Q: What does harmonic transition-state theory on RPBE//rev-vdW-DF2 give for the CH3N* → CH3* + N* step on Al-terminated D0₂₃-ZrAl3(110)?
A: The log10 of the forward rate constant in s⁻¹ (200 °C) is -1.9, the log10 of the forward rate constant in s⁻¹ (300 °C) is 1.0, the log10 of the forward rate constant in s⁻¹ (400 °C) is 3.0 and the log10 of the backward rate constant in s⁻¹ (300 °C, per site at unit coverages) is -3.6.

Q: What does harmonic transition-state theory on rev-vdW-DF2 give for Ni(PF3)4(a) → Ni(PF3)3(a) + PF3(a) at the Al-terminated Ni2Al3(10-11) surface (remark: this method missed its lab check on barriers; only an estimate, as no saddle converged)?
A: The log10 of the forward rate constant in s⁻¹ (200 °C) is 5.4, the log10 of the forward rate constant in s⁻¹ (300 °C) is 6.7, the log10 of the forward rate constant in s⁻¹ (400 °C) is 7.6 and the log10 of the reaction probability per collision from the gas (300 °C) is -6.2.

Task: estimate the harmonic transition-state theory on r2SCAN+rVV10//rev-vdW-DF2 result for the reaction MoO(acac)2* → Mo(acac)2* + O* on Mo(111) (acac: acetylacetonate) (remark: the same calculation in rev-vdW-DF2 missed its lab check on barriers).
Answer: log10 of the forward rate constant in s⁻¹ (200 °C) 5.1, log10 of the forward rate constant in s⁻¹ (300 °C) 6.4, log10 of the forward rate constant in s⁻¹ (400 °C) 7.3 and log10 of the backward rate constant in s⁻¹ (300 °C, per site at unit coverages) 6.2

Task: estimate the harmonic transition-state theory on r2SCAN+rVV10//rev-vdW-DF2 result for the reaction TiCpCl3* + H* → TiCpCl2* + HCl* on Si/Ti-terminated Ti5Si3(0001) (remark: the same calculation in rev-vdW-DF2 missed its lab check on barriers; run without spin, with rev-vdW-DF2's change with spin added; the program warned about an electronic state; the path's real top is probably higher; only an estimate, as no saddle converged).
Answer: log10 of the forward rate constant in s⁻¹ (200 °C, per site at unit coverages) -5.0, log10 of the forward rate constant in s⁻¹ (300 °C, per site at unit coverages) -1.7 and log10 of the forward rate constant in s⁻¹ (400 °C, per site at unit coverages) 0.7

Q: What does harmonic transition-state theory on optB88-vdW//rev-vdW-DF2 give for CH3Br(ads) → CH3(ads) + Br(ads) on tetragonal MoSi2(110) (Mo/Si termination) (remark: the same calculation in rev-vdW-DF2 missed its lab check on barriers)?
A: The log10 of the forward rate constant in s⁻¹ (200 °C) is 5.6, the log10 of the forward rate constant in s⁻¹ (300 °C) is 6.9, the log10 of the forward rate constant in s⁻¹ (400 °C) is 7.8, the log10 of the backward rate constant in s⁻¹ (300 °C, per site at unit coverages) is -2.8 and the log10 of the reaction probability per collision from the gas (300 °C) is -1.2.

Task: estimate the harmonic transition-state theory on rev-vdW-DF2 result for N2H4* → NH2NH* + H* on Ir(211) precovered with 12.8 F/nm² (lateral cell area: 1.09 nm²) (remark: this method missed its lab check on clean surfaces' barriers; the layer rearranges into a higher form than its reference, and a lower one may exist).
Answer: log10 of the forward rate constant in s⁻¹ (200 °C) -3.1, log10 of the forward rate constant in s⁻¹ (300 °C) -0.2 and log10 of the forward rate constant in s⁻¹ (400 °C) 1.8

Q: What does harmonic transition-state theory on RPBE//rev-vdW-DF2 give for the reaction SiCl2(CH3)2* → SiCl2CH3* + CH3* on Cu(111) (remark: the reactant is unbound in this method, so this means little)?
A: The log10 of the forward rate constant in s⁻¹ (200 °C) is -15.6, the log10 of the forward rate constant in s⁻¹ (300 °C) is -10.6 and the log10 of the forward rate constant in s⁻¹ (400 °C) is -7.0.

Q: What does harmonic transition-state theory on optB88-vdW//rev-vdW-DF2 give for the elementary step AlF2I* + * → AlF2* + I* on NiAl(100) with Al termination (remark: the same calculation in rev-vdW-DF2 missed its lab check on barriers)?
A: The log10 of the forward rate constant in s⁻¹ (200 °C) is 11.1, the log10 of the forward rate constant in s⁻¹ (300 °C) is 11.4, the log10 of the forward rate constant in s⁻¹ (400 °C) is 11.6, the log10 of the backward rate constant in s⁻¹ (300 °C, per site at unit coverages) is 10.3 and the log10 of the reaction probability per collision from the gas (300 °C) is 0.0.

Task: estimate the harmonic transition-state theory on optB88-vdW//rev-vdW-DF2 result for Si2H6* → SiH3SiH2* + H* over Si-terminated TaSi2(10-12) in the presence of 7.9 CH3 per nm² (lateral cell area: 1.53 nm²) (remark: the same calculation in rev-vdW-DF2 missed its lab check on clean surfaces' barriers; the surface itself rearranges; an adsorbed state may be short-lived; it may split as it lands; the layer has a lower arrangement that the search missed; the layer rearranges into a higher form than its reference, and a lower one may exist; the barrier may be too low, as DFT didn't follow the whole path).
Answer: log10 of the forward rate constant in s⁻¹ (200 °C) 5.7, log10 of the forward rate constant in s⁻¹ (300 °C) 6.5 and log10 of the forward rate constant in s⁻¹ (400 °C) 7.0

Q: What does harmonic transition-state theory on RPBE//rev-vdW-DF2 give for Ru(acac)2(CO)2(ads) → Ru(acac)2(CO)(ads) + CO(ads) on Si-precovered Ru(10-15) (5.9 Si/nm²) (1.69 nm² cell, acac: acetylacetonate) (remark: may be too fast, as any rise to the separated fragments isn't counted; the reactant is unbound in this method, so this means little)?
A: The log10 of the forward rate constant in s⁻¹ (200 °C) is 12.5, the log10 of the forward rate constant in s⁻¹ (300 °C) is 12.5 and the log10 of the forward rate constant in s⁻¹ (400 °C) is 12.5.

Task: estimate the harmonic transition-state theory on RPBE//rev-vdW-DF2 result for PtCl2(CO)2(ads) → PtCl(CO)2(ads) + Cl(ads) on Si-terminated PtSi(011), axes b < a < c, at an I precoverage of 5.7 nm⁻² (lateral cell area: 1.58 nm²) (remark: the surface itself rearranges; it may split as it lands; the barrier may be far too high, as the top wasn't joined to the reactant; no saddle, as the path falls straight to the products; may be too fast, as any rise to the separated fragments isn't counted; the reactant is unbound in this method, so this means little).
Answer: log10 of the forward rate constant in s⁻¹ (200 °C) -8.2, log10 of the forward rate constant in s⁻¹ (300 °C) -4.7 and log10 of the forward rate constant in s⁻¹ (400 °C) -2.1

Q: What does harmonic transition-state theory on r2SCAN+rVV10//rev-vdW-DF2 give for the reaction Rh(Me-amd)(CO)2* → Rh(CO)2* + Me-amd* on Rh(111) precovered with 5.1 C2H5 per nm² (1.57 nm² cell, Me-amd: N,N'-dimethylacetamidinate) (remark: the same calculation in rev-vdW-DF2 missed its lab check on clean surfaces' barriers; a ligand is bound by another atom than usual; no saddle, and the path may rise further; the slab's lower magnetic state isn't used; may be too fast, as any rise to the separated fragments isn't counted)?
A: The log10 of the forward rate constant in s⁻¹ (200 °C) is -2.8, the log10 of the forward rate constant in s⁻¹ (300 °C) is -0.3 and the log10 of the forward rate constant in s⁻¹ (400 °C) is 1.5.

Task: estimate the harmonic transition-state theory on RPBE//rev-vdW-DF2 result for the elementary step *Hf(NH3)I4 → *Hf(NH2)(HI)I3 on the Hf/N-terminated (100) surface of HfN.
Answer: log10 of the forward rate constant in s⁻¹ (200 °C) -2.4, log10 of the forward rate constant in s⁻¹ (300 °C) 0.1, log10 of the forward rate constant in s⁻¹ (400 °C) 1.9 and log10 of the backward rate constant in s⁻¹ (300 °C) 9.7

Task: estimate the harmonic transition-state theory on optB88-vdW//rev-vdW-DF2 result for the reaction NiCp(NO)* → Ni(Cp)* + NO* on Ni/Si-terminated NiSi(111) precovered with 5.2 Cl per nm² (lateral cell area: 1.16 nm²) (remark: the same calculation in rev-vdW-DF2 missed its lab check on clean surfaces' barriers; the layer rearranges into a higher form than its reference, and a lower one may exist; the search may have missed a lower arrangement of the layer; may be too fast, as any rise to the separated fragments isn't counted).
Answer: log10 of the forward rate constant in s⁻¹ (200 °C) 6.6, log10 of the forward rate constant in s⁻¹ (300 °C) 7.7, log10 of the forward rate constant in s⁻¹ (400 °C) 8.4 and log10 of the reaction probability per collision from the gas (300 °C, if the layer doesn't block it) 0.0

Q: What does harmonic transition-state theory on RPBE//rev-vdW-DF2 give for the elementary step AlHCl* → AlH* + Cl* on the Al/Cu-terminated θ-CuAl2(101) surface?
A: The log10 of the forward rate constant in s⁻¹ (200 °C) is 7.6, the log10 of the forward rate constant in s⁻¹ (300 °C) is 8.4, the log10 of the forward rate constant in s⁻¹ (400 °C) is 9.0 and the log10 of the backward rate constant in s⁻¹ (300 °C, per site at unit coverages) is 9.5.

Q: What does harmonic transition-state theory on RPBE//rev-vdW-DF2 give for the reaction NiCp(NO)* → Ni(cyclo[CCHCHCHCH])(NO)* + H* on Ni-terminated δ-Ni2Si(100) (axes b < a < c) precovered with 5.7 CH3 per nm² (lateral cell area: 1.05 nm²) (remark: the layer rearranges into a higher form than its reference, and a lower one may exist; may be too fast, as any rise to the separated fragments isn't counted; the reactant is unbound in this method, so this means little)?
A: The log10 of the forward rate constant in s⁻¹ (200 °C) is 3.3, the log10 of the forward rate constant in s⁻¹ (300 °C) is 5.1 and the log10 of the forward rate constant in s⁻¹ (400 °C) is 6.5.